{"formula": "Cu7Mn2O8", "sg": "C2/m", "xc": "r²SCAN", "mass density [g/cm^3]": 5.46, "cohesive energy Ec [eV atom⁻¹]": 4.37, "electronic DOS g(EF) [per eV per atom]": 0.19}
{"formula": "M'-YTaO4", "sg": "P2/c", "xc": "r²SCAN", "mass density [g/cm^3]": 7.53, "ΔE vs. competing phases [meV atom⁻¹]": -67, "cohesive energy Ec [eV atom⁻¹]": 7.47, "measured": "YTaO4 (M' monoclinic, P2/c): density = 7.55 g/cm³ (lightly doped phosphor)"}
{"formula": "RbAl(OH)4", "sg": "I-4", "xc": "r2SCAN+rVV10", "mass density [g/cm^3]": 2.55, "cohesive energy Ec [eV atom⁻¹]": 4.31}
{"formula": "MnTiN2", "sg": "P6_3mc", "xc": "r²SCAN", "mass density [g/cm^3]": 5.10, "ΔE vs. competing phases [meV atom⁻¹]": 49, "cohesive energy Ec [eV atom⁻¹]": 5.59}